formula & system & theory & remark & energy required to break the bond at T = 0 K [eV] \\
\hline
the gas-phase dissociation PdF2 → PdF + F & - & r2SCAN-D4//ωB97X-D3(BJ) & not checked against measurements; a ground state's spin is unsure & 3.50 \\
the gas-phase dissociation Zn(OH)(dmap) → Zn(dmap) + OH & dmap: 1-dimethylamino-2-propoxo & ωB97M-V//ωB97X-D3(BJ) & not checked against measurements & 4.34 \\
Fe + O$_{2}$CH dissociation channel of the isolated Fe(O$_{2}$CH) molecule & - & ωB97M-V//ωB97X-D3(BJ) & not checked against measurements; a ground state's spin is unsure & 3.60 \\
gas-phase dissociation Ge2 → Ge + Ge & parent molecule: digermanium & ωB97M-V//ωB97X-D3(BJ) & not checked against measurements; an atom's spin-orbit lowering may be too small & 2.59 \\
gas-phase dissociation FeCpMe(CO) → FeCp(CO) + CH3 & - & ωB97M-V//ωB97X-D3(BJ) & not checked against measurements & 1.88 \\
the gas-phase dissociation CHFClBr → CHFBr + Cl & - & CCSD(T)//ωB97X-D3(BJ) & not checked against measurements & 3.42 \\
gas-phase dissociation ZnCl2(NMe3) → ZnCl(NMe3) + Cl & - & PBE0-D3(BJ)//ωB97X-D3(BJ) & not checked against measurements & 4.61 \\
reaction GeH$_{3}$(SiH$_{3}$)(g) → GeH$_{2}$(SiH$_{3}$)(g) + H(g) & - & B2GP-PLYP-D3(BJ)//ωB97X-D3(BJ) & not checked against measurements & 3.40 \\
gas-phase dissociation SnCl2(NCMe) → SnCl2 + MeCN & NCMe: acetonitrile & PBE0-D3(BJ)//ωB97X-D3(BJ) & not checked against measurements & 0.62 \\
reaction SnH$_{2}$(C$_{2}$H$_{4}$)(g) → SnH(C$_{2}$H$_{4}$)(g) + H(g) & - & r2SCAN-D4//ωB97X-D3(BJ) & not checked against measurements & 2.47 \\
reaction ReOF$_{5}$(g) → ReF$_{5}$(g) + O(g) & - & PBE0-D3(BJ)//ωB97X-D3(BJ) & not checked against measurements & 4.82 \\
gas-phase dissociation InMe2(OCH2CF3) → InMe(OCH2CF3) + CH3 & - & r2SCAN-D4//ωB97X-D3(BJ) & not checked against measurements & 2.40 \\
gas-phase dissociation SiF3(NEt2) → SiF3 + NEt2 & - & PBE0-D3(BJ)//ωB97X-D3(BJ) & not checked against measurements & 4.29 \\
gas-phase dissociation SnMe3Br → SnMe3 + Br & - & ωB97M-V//ωB97X-D3(BJ) & not checked against measurements & 3.65 \\
gas-phase dissociation HfH(NMe2)2 → Hf(NMe2)2 + H & - & r2SCAN-D4//ωB97X-D3(BJ) & not checked against measurements & 3.33 \\
gas-phase dissociation GaH2(OSiMe3) → GaH(OSiMe3) + H & - & PBE0-D3(BJ)//ωB97X-D3(BJ) & not checked against measurements & 3.18 \\